According to HISS, the CaCdPH (11-20) surface (space group P6<sub>3</sub>mc) (10.5 Å film) has a calculated E<sub>g</sub>^dir of 2.437 eV.
According to MACE-MPA-0 (machine-learned potential), In<sub>2</sub>GaP<sub>2</sub>As (space group I-4m2) has an average volume per atom of 25.6 Å3/atom.
At the DFT (r2SCAN) level, a (001)-oriented surface of Fe-Rh compound FeRh<sub>4</sub> (space group I4/mmm) (9.2 Å film) (remark: not the ground state; doubtful) shows a N(E) within ~0.2 eV of E<sub>F</sub> of 1.458 states/eV per atom, a near-E<sub>F</sub> spin polarization of -1.02 % and a highest spin magnetic moment among all atomic sites of 3.244 μ_B.
According to DFT (PBEsol), the Mg-Y-Pd-Au compound MgYPdAu (space group F-43m) has a formation energy from the elements of -0.77 eV per atom.